First-principles data

Formula  Space group  Case  Functional  Lowest ω$_{opt}$(Γ) (< 0 if imaginary) [cm^-1]
LuScTa$_2$O$_8$ (lutetium scandium tantalum oxide)  C2  -  DFT-PBE  98.55
CoNiSi$_4$ (cobalt nickel silicide)  P4/mmm  uniaxial strain ∥ [001]: -2%  PET-OMat-S (machine-learned potential)  160.1